non-crystalline Al$_2$O$_3$ with 7.2 surface OH groups per square nanometer, reaction C3H9OSi* + H2O → C3H10OSi + OH* at a full inhibitor layer of (dimethylamino)trimethylsilane (bound by SiMe3(NMe2) + H* → SiC3H9* + C2H7N; 2.7 per nm²), A = 1.11 nm², P = 10 Pa by transition-state theory on r²SCAN+rVV10 (remark: this method missed its lab check on layers' densities and losses; one patch of a glass that a learned potential made; other bonds change too; the slab has a lower form) -> Arrhenius activation energy for product desorption into the gas phase at 250 °C 0.75 eV, log10(A$_{des}$ / s⁻¹) for the gaseous product at 250 °C 18.2, decadic logarithm of the rate constant for release of the gaseous product from the surface in s⁻¹ at 250 °C 11.0
*CH$_3$NCH$_2$ + *O → *CH$_3$NCH + *OH on Mo(110) by harmonic transition-state theory on optB88-vdW//rev-vdW-DF2 (remark: the same calculation in rev-vdW-DF2 missed its lab check on barriers; a lower path, on which other bonds change too, may exist) -> log10 of the forward rate constant in s⁻¹ at 200 °C, per site at unit coverages -2.9, log10 of the forward rate constant in s⁻¹ at 300 °C, per site at unit coverages -0.1, log10 of the forward rate constant in s⁻¹ at 400 °C, per site at unit coverages 1.8, 300 °C reverse rate constant per site at unit coverages, log10(k/s⁻¹) 4.0
amorphous InGaZnO$_4$ quenched at 270 K/ps, O atom (bonded to 2 In and 1 Ga at 1.86 to 2.18 Å), sample 7, generated by quenching, no defect introduced by LAK on r²SCAN geometries (remark: such values missed their lab check; a learned potential made the glass; the sign means little, as η is near 1) -> ¹⁷O C_Q 4.15 MHz
Si(100)-p(2×2) (clean, buckled dimers), surface Si atom (bonded to 3 Si, and to N of the adsorbate; 0.4 Å below the adsorbate-free surface's top heavy atom; one of 3 alike) beside reacted Sn(NMe2)4 (split into C6H18N3Sn (on Si) and C2H6N (on Si)), areal coverage of 0.85 per square nanometer by r²SCAN on r²SCAN+rVV10 geometries (remark: other products may be lower) -> Si Bader charge (ground state) 0.57 e, Q$_{Bader}$ of Si (final state, incl. core-hole charge) -0.45 e, spread of initial-state Si 2p3/2 binding-energy shifts over like sites (maximum minus minimum) 0.12 eV
P21/c monoclinic phase of HfO$_2$ with Ba dopants at 3.12% of cation sites and charge-neutralizing O vacancies at 1.56% of sites, polar-phase (111) in-plane lattice, ε$_∥$ = -1%, this phase in its lowest-energy epitaxial orientation, single quasirandom Hf$_{31}$BaO$_{63}$ supercell by r²SCAN+rVV10 -> average Z*$_{Born}$(Ba) 2.90 e, average Z*$_{Born}$(Hf) 5.16 e, average Z*$_{Born}$(O) -2.58 e
In$_{0.5}$Ga$_{0.5}$As(110) surface without adsorbates, reaction PH3(g) → PH2* + H* (dissociative adsorption; PH2 goes to the Ga atom and H to the As atom) at two bonded surface atoms (bare Ga and bare As), periodic surface cell, 1.46 nm² by rev-vdW-DF2//r²SCAN+rVV10 (remark: not checked against measurements; one random arrangement of the alloy) -> adsorption energy prior to reaction, negative for binding -0.61 eV, reaction energy relative to the separated reactants -0.36 eV
Si$_{44}$N$_{62}$H$_{26}$ model of a-SiN:H with 20% hydrogen content, reaction Si-H + CH3OH → Si-OCH3 + H2 of one molecule with one Si-H bond, for one reaction site picked to give a low-energy transition state, where H bonded to 1 Si is displaced from Si bonded to 1 H and 3 N, breaking a 1.48 Å bond by r²SCAN on r²SCAN+rVV10 geometries (remark: barely checked against measurements; the glass is a bond-switching model; probably about 0.2 eV too low, to judge by coupled cluster on molecules) -> saddle-point energy (isolated molecule + pristine glass taken as zero) 1.06 eV, activation energy E$_a$ from the lowest-energy pre-reaction state at the bond 1.54 eV
bare W(110) surface, WCl5 adsorbed on a full inhibitor layer of butanethiol (bound by BuSH → C4H9* + S* + ½ H2; 2.7 per nm²), simulation cell cross-section 1.48 nm² by transition-state theory on r²SCAN+rVV10 (remark: not checked against measurements; it binds more strongly between the inhibitors; the adsorbed precursor is ionized, so this holds only at about one per cell; with estimated vibrations) -> molecular desorption activation energy from the local Arrhenius slope at 400 °C 1.39 eV, log10 of the frequency factor for molecular desorption in s⁻¹ at 400 °C 17.0, log10 of the molecular desorption rate constant in s⁻¹ at 250 °C 3.5, log10 of the molecular desorption rate constant in s⁻¹ at 400 °C 6.5, log10 of the molecular desorption rate constant in s⁻¹ at 550 °C 8.4
NiSi$_2$ (#225), unsupported 4.04-nm-thick nanosheet with (111) faces, made, 39-atomic-layer slab, Si-terminated on both sides, unrelaxed spacing of 0.78 Å to the subsurface Ni layer, T = 300 K, transport along [10-1], projected onto atomic spheres by r²SCAN -> relative contribution of atomic layer 1 from the top (silicon) to the ballistic conductance 2.2 %, relative contribution of atomic layer 2 from the top (nickel) to the ballistic conductance 5.3 %, relative contribution of atomic layer 3 from the top (silicon) to the ballistic conductance 0.9 %, relative contribution of atomic layer 4 from the top (silicon) to the ballistic conductance 1.1 %, relative contribution of atomic layer 5 from the top (nickel) to the ballistic conductance 4.4 %, relative contribution of atomic layer 6 from the top (silicon) to the ballistic conductance 1.4 %
β-Si$_3$N$_4$(0001) with 6.0 NH$_2$ and 6.0 NH per nm², after adsorbing 4.0 HF per nm², reaction HF(g) → HF(surface, split or whole), 1.50 nm^2 surface supercell by RPBE//r²SCAN+rVV10 (remark: not checked against measurements) -> cumulative average reaction energy up to this coverage, starting from zero -0.90 eV, average ΔE of reaction over the coverage range from 2.7 per nm² to the present coverage -0.84 eV
unfunctionalized TiN(100), ordered monolayer of the thiol C11H24S (R-SH → RS* + ½ H2, R = undecyl) by r²SCAN+rVV10 on rev-vdW-DF2 geometries (remark: not checked against measurements; a small difference, which magnifies errors) -> ΔE per added molecule (3.20 → 3.74 molecules/nm², ΔE < 0 favorable) -2.4 eV, ΔE per added molecule (3.74 → 4.48 molecules/nm², ΔE < 0 favorable) -2.4 eV
bare Co(0001) surface, tricarbonyl(trimethylenemethane)ruthenium adsorbed on a full inhibitor layer of acetic acid (bound by AcOH → C2H3O2* + ½ H2; 6.8 per nm²), less one molecule per cell,, A = 1.47 nm², P = 10 Pa by transition-state theory on optB88-vdW//r²SCAN+rVV10 (remark: not checked against measurements; with estimated vibrations) -> log10 of the equilibrium fractional coverage by the intact molecule at 250 °C, ignoring reactions -6.2
m-HfO$_2$ (-111) slab in vacuum (P21/c, 6 cation layers), bare, doped with 1 Y for Hf and 1 interstitial H per 44 Å² cell, dopants in the outermost cation layer by LDA on r²SCAN+rVV10 geometries (remark: not checked against measurements) -> solution energy (taking up bixbyite Y2O3 and H2O and giving off monoclinic HfO2) -1.871 eV per Y, change in vacuum-level offset upon doping (face nearer the dopants minus far face) -0.98 eV
gaseous V(NEtMe)3, name: tris(ethylmethylamido)vanadium by r²SCAN-D4//ωB97X-D3(BJ) (remark: the singlet is spin-contaminated, so the true gap is probably about twice this) -> singlet–triplet electronic energy gap (E$_S$ − E$_T$) 0.44 eV
In-Ga-Zn oxide (amorphous, 3:1:1 metal atomic ratio), O atom (neighbours Ga at 1.86 Å (which has 4 O), In at 2.14 Å (6 O), In at 2.19 Å (6 O), In at 2.39 Å (4 O); 3.27 Å from the defect) at an O vacancy holding one H (charge -1; as H on metal; the missing O was bonded to 2 In and 2 Zn; nearest metals Zn at 2.0 Å, In at 2.3 Å, In at 2.4 Å, Ga at 2.5 Å and Zn at 2.6 Å) by LAK ΔSCF on r²SCAN geometries (remark: not checked against measurements; a learned potential made the glass; it may ionize in a larger cell; metals trap two of the electrons, and in HSE06 such forms are almost never as stable as charge +1; without the cell's charged background, about 0.2 eV higher per unit of positive charge) -> E$_B$(O 1s) − ⟨E$_B$(O 1s, defect-free film)⟩ 0.33 eV
non-crystalline SiO$_2$ with 4.1 surface OH groups per square nanometer, reaction O-[C3H9Si]* + MoOF4 → O-MoOF3* + [C3H9Si]F at a full inhibitor layer of (dimethylamino)trimethylsilane (bound by SiMe3(NMe2) + H* → SiC3H9* + C2H7N; 2.8 per nm²), simulation cell cross-section 1.45 nm² by r²SCAN+rVV10 (remark: an unconfirmed saddle; one patch of a glass that a learned potential made; the slab has a lower form) -> reacting Si···F separation at the transition state 1.94 Å, reacting Mo···O separation at the transition state 2.00 Å, reacting Si···O separation at the transition state 2.14 Å, reacting Mo···F separation at the transition state 2.06 Å